Relaxed structures from a DFT study of these cases:
- Si on Al's site with added H near the interface of amorphous Al2O3 on amorphous InGaZnO4
- Si on Al's site near the interface of amorphous Al2O3 on amorphous InGaZnO4

They can include metastable forms and reference structures, such as a clean host or a free molecule. Learned potentials proposed many of the starting structures, and made any amorphous part.

A periodic cell (Al51Ga20HIn20O158SiZn20, charge +2), relaxed in r2SCAN:
271
Lattice="11 0 0 0 11 0 0 0 25.6374" pbc="T T T"
O 7.552 9.48 0.232
O 0.251 9.909 0.247
Ga 8.29 3.751 0.309
In 2.564 3.947 0.508
Zn 6.928 0.253 0.69
Zn 3.515 0.544 0.677
O 5.681 7.195 0.677
Ga 5.678 5.304 1.071
O 8.954 5.33 1.096
In 3.554 7.512 1.103
In 9.388 9.085 1.051
O 5.819 3.231 1.175
In 10.932 6.135 1.162
O 1.368 7.717 1.158
O 3.825 5.381 1.353
O 9.075 2.666 1.614
Zn 10.983 2.894 1.636
O 3.305 9.844 1.643
O 0.393 0.965 1.745
O 3.063 2.194 1.672
Zn 1.429 9.647 1.849
O 0.914 4.479 2.203
O 5.811 0.296 2.383
O 9.622 7.552 2.544
O 8.765 10.611 2.464
Ga 5.759 2.131 2.573
O 6.374 5.57 2.868
Zn 8.427 5.826 2.938
Ga 10.336 0.319 3.083
O 4.255 7.72 3.114
Ga 2.82 2.03 3.468
Zn 8.833 2.903 3.501
O 0.373 9.747 3.519
In 4.227 9.906 3.529
O 7.125 2.139 3.832
O 1.016 6.723 3.765
O 4.572 2.711 3.906
Zn 4.942 4.721 3.941
Ga 1.31 4.884 3.997
Ga 10.702 8 3.981
In 7.332 10.938 4.105
O 2.898 0.404 4.29
O 9.353 4.571 4.261
Zn 2.832 7.143 4.291
In 6.001 7.343 4.274
O 1.622 3.03 4.397
O 10.087 1.487 4.494
O 5.98 9.411 4.51
O 3.185 5.215 4.61
O 7.901 6.921 4.977
Zn 1.543 10.197 5.07
O 2.912 8.852 5.165
Ga 5.749 2.473 5.473
O 6.151 4.294 5.531
O 8.716 10.074 5.457
Zn 0.138 2.953 5.682
O 10.624 8.164 5.793
In 8.265 5.027 5.94
O 6.625 0.953 5.956
O 0.84 4.918 5.962
O 5.06 6.86 6.141
In 9.733 0.547 6.446
In 2.799 4.096 6.423
In 8.611 8.252 6.536
O 4.182 2.404 6.614
Zn 0.252 6.564 6.736
O 0.767 10.76 6.776
In 3.859 8.311 6.94
Zn 2.793 0.949 7.033
O 9.784 2.613 7.085
O 1.546 2.531 7.21
Zn 5.674 5.396 7.311
O 4.172 10.417 7.324
O 9.35 6.357 7.38
O 1.7 7.705 7.643
In 6.356 10.86 7.653
O 7.452 4.43 7.782
O 7.045 8.87 7.798
Ga 0.764 9.309 7.941
O 4.029 4.556 8.133
O 8.449 0.432 8.152
In 8.107 2.573 8.491
Ga 4.419 2.694 8.552
O 6.094 1.877 8.655
In 0.25 3.04 8.793
O 10.126 9.083 8.806
Zn 8.517 5.6 9.011
O 3.335 1.172 9.115
O 4.199 8.324 9.053
O 6.005 6.122 9.235
Ga 3.866 10.223 9.221
O 1.953 9.788 9.364
Zn 2.202 7.618 9.582
In 6.323 8.162 9.607
O 9.445 3.887 9.656
O 10.926 1.228 9.794
O 5.667 10.398 9.908
In 9.377 10.903 9.975
Zn 1.668 0.561 10.098
O 1.674 3.869 10.068
Ga 4.628 5.263 10.11
O 8.32 7.124 10.326
O 4.566 3.397 10.389
Ga 10.006 7.962 10.372
O 0.478 6.916 10.453
Zn 6.13 1.351 10.553
O 8.09 1.531 10.59
O 3.173 6.362 10.686
Ga 2.94 3.003 11.215
O 9.841 9.478 11.477
In 9.145 2.956 11.627
In 1.216 5.289 11.586
O 2.257 1.385 11.729
O 3.451 9.315 11.739
Zn 7.364 6.187 11.841
O 5.397 5.856 11.902
Ga 4.238 7.439 11.853
O 5.931 8.421 11.922
Zn 5.108 10.328 12.11
O 5.239 1.229 12.23
O 10.992 3.326 12.377
O 8.248 4.638 12.477
O 2.807 4.218 12.587
Ga 0.883 1.528 12.912
O 10.151 0.76 12.981
Ga 10.637 9.904 13.146
O 0.689 8.317 13.345
Ga 2.447 9.063 13.264
Zn 4.362 4.922 13.42
O 0.36 5.577 13.51
O 3.399 7.321 13.466
O 8.1 7.556 13.595
Ga 5.941 2.046 13.676
O 7.806 2.192 13.679
Ga 6.441 8.399 13.737
O 1.382 10.693 13.763
O 5.927 3.877 13.994
Al 7.776 4.046 14.071
O 6.366 10.178 14.053
Al 0.07 3.959 14.169
O 0.975 2.449 14.431
Al 0.603 6.973 14.489
H 8.604 9.788 14.522
O 9.539 9.864 14.772
In 9.293 1.305 14.938
O 9.417 3.686 14.901
O 3.154 9.259 15.026
O 7.553 5.611 15.115
Si 8.481 6.976 15.085
O 5.676 7.557 15.243
Al 3.63 7.483 15.326
O 5.344 1.444 15.351
O 4.112 5.667 15.374
O 10.088 7.2 15.423
Al 1.939 10.438 15.529
O 1.923 6.74 15.586
Al 6.18 10.905 15.661
O 3.087 3.384 15.854
Al 5.799 5.677 15.929
O 0.673 4.279 16.015
Al 1.444 2.504 16.141
Al 2.445 5.041 16.076
O 7.837 0.28 16.208
O 8.116 8.19 16.189
O 2.252 0.947 16.274
O 0.558 9.569 16.304
Al 4.622 2.745 16.418
Al 9.887 8.89 16.393
O 10.565 1.892 16.566
O 5.808 4.056 16.743
Al 9.812 3.623 16.774
O 5.534 9.699 16.766
Al 6.491 8.16 16.968
O 8.067 2.731 17.253
O 8.907 5.066 17.337
O 3.85 7.672 17.268
O 6.476 6.402 17.442
Al 7.325 4.283 17.66
O 2.788 10.17 17.719
Al 7.875 1.097 17.803
O 2.478 5.221 17.839
O 4.325 1.904 17.916
Al 4.218 9.283 17.869
Al 1.097 9.586 18.025
Al 2.678 1.033 18.139
O 1.587 2.554 18.053
O 10.062 9.056 18.295
Al 2.692 6.866 18.378
O 6.463 0.476 18.642
Al 10.892 1.749 18.634
O 10.387 3.48 18.553
O 1.315 7.951 18.55
O 9.321 0.762 18.74
Al 1.16 4.277 18.692
O 6.812 8.512 18.698
O 0.849 0.152 18.794
O 0.129 5.732 18.899
Al 9.44 5.046 19.182
Al 7.187 6.747 19.159
Al 10.669 7.393 19.273
O 7.4 4.734 19.371
O 8.929 6.842 19.375
Al 5.121 1.49 19.486
O 4.57 9.3 19.64
Al 9.459 10.241 19.606
Al 6.387 9.933 19.82
O 3.344 0.868 19.879
O 3.422 6.729 19.97
O 0.467 1.863 20.426
O 1.884 4.208 20.363
O 5.926 6.393 20.378
O 5.972 2.776 20.468
O 8.004 10.162 20.522
Al 0.98 0.148 20.694
Al 6.132 4.613 20.804
Al 4.832 7.745 20.785
O 2.092 9.728 20.83
O 5.563 0.326 20.885
O 9.749 4.704 20.929
O 0.106 7.476 20.985
O 10.474 10.256 21.006
Al 3.771 10.461 20.956
Al 2.934 5.454 21.092
Al 1.275 2.961 21.486
O 6.198 8.775 21.466
O 4.363 4.555 21.656
Al 6.586 1.646 21.837
Al 0.028 5.772 21.806
Al 1.661 8.153 21.781
O 3.6 8.217 22.037
O 1.794 6.259 22.168
Al 7.584 9.608 22.155
O 8.253 2.328 22.256
O 7.171 4.84 22.314
Al 8.858 4.182 22.383
O 0.976 0.428 22.504
O 2.668 2.428 22.511
O 0.402 3.945 22.631
Al 10.596 10.206 22.842
O 3.855 10.917 22.764
Al 4.119 3.345 22.931
O 6.973 0.092 23.021
O 9.059 9.067 22.989
O 5.588 2.375 23.142
O 9.771 5.931 23.089
Al 2.439 0.82 23.301
O 0.761 8.839 23.275
O 5.013 6.43 23.63
Al 6.57 5.753 23.717
Al 4.131 7.898 23.667
Al 9.266 7.45 23.771
Al 5.333 10.826 23.761
Al 8.693 1.715 23.88
O 9.99 0.52 24.172
O 9.297 3.535 24.215
O 7.566 7.165 24.203
Al 0.086 3.925 24.332
O 5.344 9.119 24.263
O 4.041 3.469 24.698
O 2.813 8.049 24.797
O 2.119 0.514 24.963
Al 5.697 2.638 25.031
Al 1.027 8.392 25.022
O 6.684 4.608 25.11
O 7.488 1.947 25.192
O 0.984 5.138 25.221
O 10.256 7.656 25.235
Al 6.541 8.218 25.213
O 5.178 0.803 25.254
O 0.57 2.568 25.35
Al 0.415 0.737 25.5

A periodic cell (Al51Ga20HIn20O158SiZn20, charge +2), relaxed in HSE06:
271
Lattice="11 0 0 0 11 0 0 0 25.6374" pbc="T T T"
O 7.559 9.477 0.221
O 0.238 9.914 0.231
Ga 8.285 3.758 0.305
In 2.573 3.957 0.504
O 5.661 7.204 0.613
Zn 6.901 0.238 0.669
Zn 3.51 0.56 0.655
In 9.387 9.084 1.046
Ga 5.67 5.323 1.054
O 8.966 5.334 1.069
In 10.94 6.138 1.142
In 3.55 7.529 1.065
O 1.373 7.722 1.117
O 5.831 3.236 1.164
O 3.821 5.405 1.299
O 9.067 2.688 1.613
Zn 10.98 2.895 1.622
O 3.31 9.849 1.609
O 0.375 0.96 1.728
O 3.051 2.212 1.655
Zn 1.432 9.658 1.822
O 0.907 4.487 2.195
O 5.813 0.31 2.352
O 9.648 7.546 2.511
O 8.778 10.583 2.478
Ga 5.781 2.135 2.565
O 6.356 5.592 2.841
Zn 8.424 5.82 2.913
Ga 10.344 0.304 3.082
O 4.254 7.729 3.073
Ga 2.833 2.033 3.454
Zn 8.841 2.878 3.513
O 0.393 9.742 3.5
In 4.226 9.907 3.49
O 1.044 6.723 3.741
O 7.129 2.112 3.834
O 4.587 2.699 3.892
Ga 10.73 7.992 3.943
Zn 4.965 4.707 3.95
Ga 1.334 4.884 3.984
In 7.337 10.938 4.107
O 2.898 0.39 4.228
O 9.309 4.571 4.248
Zn 2.858 7.139 4.279
In 5.982 7.359 4.252
O 1.63 3.028 4.374
O 5.982 9.418 4.438
O 10.097 1.47 4.489
O 3.2 5.205 4.6
O 7.867 6.924 4.95
Zn 1.562 10.191 5.064
O 2.936 8.85 5.15
Ga 5.749 2.463 5.479
O 6.158 4.282 5.522
O 8.698 10.091 5.473
Zn 0.164 2.947 5.686
O 10.593 8.151 5.74
O 0.862 4.925 5.939
In 8.244 5.046 5.918
O 6.619 0.946 5.966
O 5.053 6.883 6.117
In 2.809 4.104 6.42
In 9.739 0.535 6.458
In 8.591 8.244 6.483
O 4.198 2.42 6.616
Zn 0.256 6.582 6.705
O 0.759 10.746 6.761
In 3.871 8.337 6.93
Zn 2.833 0.976 7.062
O 9.812 2.582 7.083
O 1.565 2.543 7.206
Zn 5.667 5.418 7.314
O 9.348 6.368 7.332
O 4.181 10.433 7.301
O 1.693 7.737 7.636
In 6.4 10.866 7.674
O 7.472 4.433 7.758
O 7.074 8.868 7.791
Ga 0.793 9.348 7.973
O 4.027 4.565 8.099
O 8.48 0.438 8.18
In 8.126 2.574 8.477
Ga 4.454 2.728 8.564
O 6.127 1.916 8.683
In 0.273 3.003 8.793
O 10.183 9.131 8.878
Zn 8.549 5.597 8.97
O 4.215 8.35 9.029
O 3.366 1.198 9.119
O 5.992 6.149 9.223
Ga 3.907 10.25 9.191
O 2.003 9.811 9.364
O 9.469 3.858 9.618
Zn 2.222 7.63 9.567
In 6.327 8.182 9.604
O 10.963 1.197 9.793
O 5.712 10.42 9.815
In 9.406 10.896 10.026
Zn 1.713 0.558 10.139
O 1.654 3.88 10.072
Ga 4.649 5.308 10.15
O 8.351 7.105 10.272
O 4.543 3.45 10.38
Ga 10.021 7.956 10.372
O 0.502 6.93 10.469
Zn 6.177 1.287 10.572
O 8.133 1.504 10.62
O 3.199 6.415 10.699
Ga 2.927 3.022 11.204
In 9.205 2.947 11.585
In 1.238 5.313 11.588
O 9.742 9.406 11.559
O 2.279 1.405 11.755
Zn 7.399 6.177 11.836
O 3.415 9.373 11.816
O 5.414 5.905 11.899
Ga 4.245 7.518 11.863
O 5.883 8.503 11.899
O 5.294 1.295 12.266
Zn 5.021 10.392 12.333
O 0.012 3.326 12.371
O 8.207 4.553 12.403
O 2.817 4.242 12.564
H 8.543 8.244 12.644
O 10.188 0.742 12.95
Ga 0.92 1.471 12.963
O 8.09 7.598 13.209
Ga 2.408 9.052 13.318
Ga 10.565 9.871 13.27
Zn 4.357 4.984 13.365
O 0.662 8.302 13.423
O 0.418 5.571 13.523
O 3.404 7.324 13.472
Ga 5.957 2.123 13.731
Ga 6.525 8.408 13.737
O 7.81 2.201 13.795
O 1.39 10.685 13.826
Al 7.851 4.058 14.046
Al 0.09 3.946 14.129
O 5.964 3.986 14.074
O 6.201 10.163 14.064
O 1.032 2.478 14.422
Al 0.599 6.941 14.545
O 9.517 9.891 14.807
In 9.248 1.061 14.912
O 9.458 3.784 14.877
O 7.614 5.654 15.05
O 3.157 9.237 15.065
O 5.736 7.518 15.214
Al 3.644 7.466 15.318
O 5.291 1.454 15.355
O 4.112 5.655 15.352
O 1.949 6.726 15.609
O 10.16 7.101 15.596
Al 1.945 10.412 15.589
Al 5.83 5.552 15.742
Al 6.133 10.908 15.664
O 3.064 3.38 15.887
Si 8.698 6.446 16.024
Al 1.425 2.499 16.141
O 0.663 4.267 16.054
Al 2.45 5.036 16.085
O 7.744 0.348 16.246
O 2.226 0.944 16.314
Al 9.884 8.915 16.259
O 0.585 9.524 16.343
Al 4.569 2.711 16.449
O 8.202 7.995 16.415
O 10.521 1.87 16.513
Al 9.828 3.573 16.688
O 5.76 4.014 16.744
O 5.548 9.671 16.764
Al 6.451 8.081 16.924
O 8.937 5.232 17.117
O 8.091 2.856 17.261
O 3.917 7.647 17.274
O 6.574 6.26 17.372
Al 7.239 4.351 17.644
O 2.773 10.149 17.732
Al 7.847 1.187 17.801
O 2.478 5.229 17.849
Al 4.221 9.28 17.856
O 4.271 1.891 17.953
O 1.525 2.57 18.063
Al 1.062 9.565 18.06
Al 2.625 1.013 18.168
Al 2.729 6.868 18.374
O 10.118 9.07 18.353
O 10.3 3.534 18.494
O 6.449 0.516 18.644
Al 10.86 1.783 18.625
O 1.35 7.931 18.584
O 9.295 0.81 18.729
Al 1.146 4.302 18.665
O 6.705 8.425 18.679
O 0.84 0.177 18.791
O 0.094 5.734 18.901
Al 7.193 6.741 19.17
O 7.512 4.736 19.337
Al 9.454 5.037 19.299
O 8.934 6.828 19.345
Al 10.683 7.415 19.277
Al 5.088 1.476 19.503
O 4.554 9.312 19.631
Al 9.469 10.276 19.581
Al 6.365 9.927 19.788
O 3.308 0.852 19.911
O 3.461 6.716 19.966
O 0.437 1.905 20.415
O 5.976 2.788 20.449
O 1.866 4.235 20.352
O 5.936 6.342 20.356
O 7.995 10.123 20.454
Al 0.965 0.183 20.686
Al 6.117 4.595 20.836
Al 4.849 7.734 20.764
O 2.039 9.731 20.815
O 5.56 0.324 20.881
O 9.775 4.684 20.989
O 0.089 7.463 20.997
O 10.443 10.318 21.008
Al 3.734 10.415 20.963
Al 2.938 5.458 21.085
O 6.216 8.752 21.424
Al 1.275 2.981 21.476
O 4.356 4.541 21.653
Al 6.589 1.645 21.823
Al 0.055 5.775 21.849
Al 1.642 8.172 21.769
O 3.611 8.286 21.991
Al 7.589 9.61 22.108
O 1.821 6.296 22.158
O 8.242 2.344 22.252
O 7.168 4.85 22.318
Al 8.847 4.195 22.426
O 0.969 0.456 22.488
O 2.664 2.433 22.496
O 0.46 3.986 22.646
Al 10.586 10.23 22.831
O 3.842 10.926 22.753
Al 4.114 3.331 22.927
O 6.983 0.094 22.981
O 9.053 9.074 22.959
O 5.581 2.361 23.124
O 9.771 5.941 23.1
Al 2.43 0.83 23.288
O 0.749 8.861 23.26
O 5.016 6.476 23.54
Al 4.132 7.942 23.628
Al 6.556 5.778 23.711
Al 5.337 10.856 23.722
Al 9.265 7.469 23.76
Al 8.69 1.722 23.867
O 9.981 0.526 24.151
O 9.305 3.541 24.196
O 7.564 7.18 24.18
O 5.355 9.148 24.225
Al 0.095 3.921 24.333
O 4.045 3.467 24.686
O 2.815 8.07 24.759
O 2.107 0.521 24.945
Al 5.7 2.642 25.023
Al 1.023 8.408 25.004
O 6.673 4.629 25.097
O 5.181 0.811 25.227
O 7.488 1.964 25.171
O 0.992 5.123 25.226
O 10.255 7.671 25.218
Al 6.54 8.239 25.18
O 0.551 2.56 25.338
Al 0.406 0.738 25.49

A periodic cell (Al51Ga20HIn20O158SiZn20, charge +2), relaxed in HSE06:
271
Lattice="11 0 0 0 11 0 0 0 25.6374" pbc="T T T"
O 7.566 9.466 0.223
O 0.245 9.903 0.23
Ga 8.291 3.749 0.302
In 2.581 3.95 0.501
O 5.665 7.192 0.605
Zn 6.91 0.227 0.678
Zn 3.519 0.55 0.659
In 9.395 9.076 1.048
Ga 5.677 5.313 1.055
O 8.972 5.328 1.06
In 10.946 6.13 1.138
In 3.558 7.521 1.069
O 1.381 7.712 1.116
O 5.84 3.228 1.166
O 3.828 5.395 1.301
O 9.075 2.683 1.611
Zn 10.988 2.888 1.62
O 3.316 9.838 1.611
O 0.379 0.953 1.726
O 3.057 2.205 1.653
Zn 1.439 9.65 1.822
O 0.913 4.483 2.19
O 5.816 0.305 2.355
O 9.651 7.537 2.512
O 8.779 10.579 2.475
Ga 5.787 2.129 2.569
O 6.366 5.591 2.84
Zn 8.427 5.816 2.902
Ga 10.345 0.301 3.078
O 4.266 7.723 3.076
Ga 2.837 2.03 3.452
Zn 8.844 2.878 3.51
O 0.394 9.738 3.495
In 4.23 9.903 3.494
O 1.052 6.723 3.738
O 7.136 2.107 3.834
O 4.59 2.697 3.892
Zn 4.973 4.707 3.946
Ga 10.733 7.988 3.943
Ga 1.344 4.884 3.977
In 7.34 10.936 4.114
O 2.899 0.386 4.223
O 9.308 4.574 4.241
Zn 2.866 7.138 4.282
In 5.989 7.36 4.266
O 1.634 3.028 4.368
O 5.985 9.419 4.444
O 10.103 1.472 4.482
O 3.207 5.203 4.594
O 7.871 6.937 4.967
Zn 1.563 10.186 5.059
O 2.941 8.849 5.152
Ga 5.743 2.463 5.482
O 6.158 4.282 5.524
O 8.709 10.095 5.474
Zn 0.164 2.956 5.677
O 10.608 8.161 5.74
O 0.869 4.928 5.929
In 8.246 5.052 5.912
O 6.611 0.946 5.966
O 5.046 6.88 6.122
In 2.814 4.105 6.414
In 9.745 0.548 6.451
In 8.61 8.256 6.506
O 4.192 2.42 6.62
Zn 0.268 6.584 6.697
O 0.77 10.756 6.756
In 3.866 8.335 6.94
Zn 2.816 0.974 7.061
O 9.805 2.598 7.072
O 1.562 2.553 7.199
Zn 5.67 5.421 7.32
O 9.366 6.364 7.316
O 4.176 10.433 7.303
O 1.698 7.736 7.634
In 6.387 10.874 7.678
O 7.473 4.449 7.757
O 7.066 8.879 7.79
Ga 0.782 9.343 7.958
O 4.022 4.567 8.106
O 8.472 0.456 8.164
In 8.118 2.587 8.472
Ga 4.44 2.722 8.572
O 6.119 1.926 8.69
In 0.272 3.025 8.779
O 10.154 9.113 8.82
Zn 8.578 5.605 8.954
O 4.211 8.358 9.041
O 3.349 1.193 9.114
O 5.969 6.152 9.227
Ga 3.897 10.253 9.193
O 1.986 9.806 9.361
O 9.47 3.872 9.612
Zn 2.188 7.641 9.577
In 6.325 8.187 9.602
O 10.962 1.221 9.768
O 5.699 10.435 9.828
In 9.413 10.914 9.987
Zn 1.695 0.554 10.135
O 1.637 3.896 10.076
Ga 4.606 5.307 10.122
O 8.335 7.115 10.23
O 4.511 3.448 10.384
Ga 9.994 7.979 10.376
O 0.468 6.932 10.474
Zn 6.177 1.297 10.584
O 8.134 1.52 10.609
O 3.17 6.422 10.697
Ga 2.896 3.027 11.213
O 9.869 9.486 11.478
In 9.215 2.955 11.573
In 1.205 5.32 11.597
O 2.263 1.399 11.753
Zn 7.361 6.153 11.755
O 3.409 9.366 11.834
O 5.386 5.89 11.877
Ga 4.235 7.521 11.85
O 5.879 8.492 11.892
O 5.292 1.317 12.284
Zn 5.013 10.401 12.341
O 0.012 3.324 12.379
O 8.221 4.57 12.403
O 2.786 4.245 12.577
O 10.176 0.741 12.982
Ga 0.923 1.431 12.983
O 8.056 7.574 13.089
Ga 10.516 9.84 13.244
Ga 2.386 9.026 13.322
Zn 4.315 5.031 13.351
O 0.387 5.565 13.546
O 3.401 7.291 13.467
O 0.64 8.279 13.452
Ga 5.949 2.158 13.746
H 8.601 7.135 13.739
Ga 6.54 8.399 13.704
O 7.794 2.217 13.796
O 1.383 10.662 13.827
Al 7.889 4.06 14.046
Al 0.105 3.925 14.136
O 5.985 4.053 14.123
O 6.202 10.149 14.053
O 1.053 2.462 14.424
Al 0.592 6.923 14.583
O 9.502 9.863 14.804
In 9.244 1.054 14.911
O 9.475 3.736 14.889
O 7.686 5.653 15.062
O 3.149 9.207 15.065
O 5.75 7.488 15.191
Al 3.657 7.442 15.316
O 5.297 1.451 15.354
O 4.116 5.633 15.356
O 1.956 6.704 15.626
O 10.128 7.079 15.618
Al 1.94 10.389 15.584
Al 5.852 5.462 15.661
Al 6.135 10.893 15.652
O 3.074 3.355 15.898
Al 1.436 2.472 16.147
O 0.675 4.243 16.065
Al 2.461 5.011 16.095
Si 8.674 6.43 16.144
O 7.744 0.336 16.24
O 2.237 0.916 16.318
Al 9.88 8.912 16.266
O 0.583 9.506 16.348
O 8.2 8.006 16.447
O 10.536 1.839 16.521
Al 4.568 2.682 16.469
Al 9.844 3.537 16.701
O 5.548 9.654 16.75
O 5.759 3.986 16.762
Al 6.427 8.048 16.906
O 8.968 5.183 17.169
O 8.098 2.828 17.272
O 6.654 6.223 17.333
O 3.95 7.622 17.277
Al 7.236 4.313 17.662
O 2.78 10.12 17.74
Al 7.851 1.157 17.806
O 2.494 5.204 17.858
Al 4.234 9.262 17.861
O 4.276 1.854 17.964
O 1.539 2.542 18.068
Al 1.071 9.539 18.064
Al 2.629 0.98 18.177
Al 2.749 6.846 18.374
O 10.132 9.047 18.364
O 10.316 3.501 18.506
O 6.454 0.484 18.648
Al 10.871 1.754 18.63
O 1.363 7.902 18.578
O 9.303 0.781 18.73
Al 1.159 4.275 18.67
O 6.678 8.387 18.67
O 0.85 0.153 18.795
O 0.106 5.707 18.905
Al 7.199 6.719 19.17
O 7.51 4.712 19.35
Al 9.463 5.011 19.292
O 8.941 6.807 19.328
Al 10.696 7.39 19.276
Al 5.092 1.444 19.515
O 4.557 9.292 19.638
Al 9.479 10.252 19.588
Al 6.368 9.897 19.79
O 3.312 0.821 19.924
O 3.468 6.697 19.971
O 0.447 1.882 20.42
O 1.877 4.212 20.356
O 5.94 6.318 20.35
O 8.001 10.082 20.448
O 5.981 2.762 20.451
Al 0.974 0.162 20.692
Al 6.124 4.572 20.837
Al 4.857 7.711 20.767
O 2.037 9.704 20.815
O 5.572 0.297 20.889
O 9.776 4.671 20.987
O 0.091 7.444 20.997
O 10.446 10.307 21.017
Al 3.734 10.379 20.976
Al 2.945 5.438 21.088
O 6.226 8.725 21.425
Al 1.283 2.96 21.48
O 4.364 4.52 21.654
Al 6.598 1.623 21.825
Al 0.06 5.757 21.848
Al 1.643 8.152 21.771
O 3.62 8.283 21.989
Al 7.596 9.588 22.109
O 1.827 6.28 22.157
O 8.249 2.328 22.252
O 7.172 4.833 22.318
Al 8.851 4.178 22.425
O 0.98 0.435 22.493
O 2.67 2.417 22.502
O 0.464 3.97 22.643
Al 10.592 10.214 22.837
O 3.849 10.908 22.76
Al 4.123 3.312 22.929
O 6.995 0.076 22.982
O 9.06 9.058 22.963
O 5.588 2.338 23.126
O 9.779 5.925 23.102
Al 2.439 0.814 23.294
O 0.754 8.842 23.261
O 5.023 6.467 23.524
Al 4.141 7.934 23.627
Al 6.56 5.766 23.709
Al 5.347 10.847 23.725
Al 9.273 7.452 23.763
Al 8.696 1.707 23.868
O 9.989 0.513 24.152
O 9.311 3.527 24.194
O 7.57 7.167 24.179
O 5.366 9.137 24.223
Al 0.1 3.911 24.331
O 4.055 3.456 24.686
O 2.825 8.06 24.759
O 2.115 0.51 24.951
Al 5.708 2.63 25.026
Al 1.032 8.396 25.006
O 6.678 4.617 25.094
O 5.19 0.799 25.231
O 7.496 1.952 25.172
O 1 5.113 25.221
O 10.261 7.659 25.22
Al 6.549 8.228 25.179
O 0.558 2.551 25.335
Al 0.413 0.729 25.491
